Computed values

formula	space group	theory	volume [Å³ per atom]
NaMgBN2	I-4m2	PET-OMat-S (machine-learned potential)	15.1